Computed values

We ran PBEsol on O5 Ta2 in Pmmn and found that its E_form is -2.90 eV per atom. As measured, O5 Ta2 (phase not stated) has a formation enthalpy of -2040 kJ/mol (298 K). We ran PBE on sphalerite ZnTe (under biaxial strain of +1% in the (001) plane) and found that its minimum optical phonon frequency ω_min at the Γ point (imaginary modes negative) is 182.3 cm^-1.